compound, space group, system, theory, remark, result
the gas-phase ion-pair formation e⁻ + MgCl(OEt) → Mg(OEt)⁺ + Cl⁻ + e⁻, -, -, ωB97M-V//ωB97X-D3(BJ), not checked against measurements, thermochemical threshold energy at 0 K 8.48 eV
gaseous MoMeCl, -, name: chloro(methyl)molybdenum, CCSD(T)//ωB97X-D3(BJ), not checked against measurements, vertical ionization energy 8.23 eV; adiabatic ionization energy 8.09 eV; adiabatic electron affinity 1.60 eV; anion vertical detachment energy 2.44 eV
Al, Fm-3m, "free-standing 1.13 nm thick (110) film, 8 atomic layers", RPBE on rescaled r2SCAN geometries, not checked against measurements, excess energy over the bulk crystal (0 K) 0.164 eV/atom; excess energy per nominal surface area (0 K) 0.90 J/m²
beta-Si3N4, P63/m, "Ge atom occupying a N lattice site, N site, CN = 3 (Si), d_avg = 1.74 Å, M = 1 μB (q = 0), 0 μB (q = -1), metastable at q = 0", HSE06, one charge is never the lowest (negative U); it has rearranged away from the named sites; such energies were too low in their lab check, vertical emission energy if radiative (electron capture at charge 0) 1.94 eV; vertical photoionization energy (electron release from charge -1) 4.38 eV; vertical emission energy if radiative (hole capture at charge -1) 1.38 eV; vertical photoionization energy (hole release from charge 0) 3.83 eV
"tetragonal (P42/nmc) phase of Hf0.5Zr0.5O2 doped with Y on 6.25% of cation sites, with 1.56% of the O sites vacant for charge compensation", -, "coherent with the (001) plane of the polar phase at -1% biaxial strain, in its own most stable orientation, one SQS supercell (Hf15Zr15Y2O63)", r2SCAN+rVV10, -, mean Born effective charge of Y 3.98 e; mean Born effective charge of Hf 5.27 e; mean Born effective charge of Zr 5.38 e; mean Born effective charge of O -2.66 e
Si, -, "complex formed by a substitutional N dopant and a substitutional Zn dopant, charge 0, spin 1/2, about Cs symmetry, nucleus: N with 3 Si at 1.90 Å, part of the defect, 4.1 Å from the atom with the most spin", r2SCAN on HSE06 geometries, in a test radical the isotropic part was over 25% off the all-electron value, isotropic ¹⁴N hyperfine coupling a 0.29 MHz; axial ¹⁴N hyperfine coupling b (A∥ = a + 2b) 0.45 MHz
bare rutile SnO2(110), -, "etch step CHF3(g) → CF2 (near the surface, with no covalent bond to it) + F (on 1 Sn) + H (on 1 O) (CHF3 breaking its C-F bond), 1.29 nm² cell", HSE06-D3(BJ)//r2SCAN+rVV10, not checked against measurements; sensitive to the slab's thickness; the product is barely a minimum, reverse barrier 0.07 eV
aqueous [PH(O)2-OCH2CH3]⁻, -, "pre-attack state, target bond denoted by the dash", ωB97M-V/SMD//B3LYP-D4, -, P-O Wiberg bond order (bond to the leaving group) 0.68; intrinsic atomic orbital charge on the central P 1.96 e; intrinsic atomic orbital charge on the leaving O -0.75 e; HOMO energy -10.145 eV; LUMO energy (may be a diffuse state) 1.295 eV